According to r²SCAN with HSE06 band edges, La3BO3N2 (space group Pnma) has a n type limit below conduction band of -0.17 eV.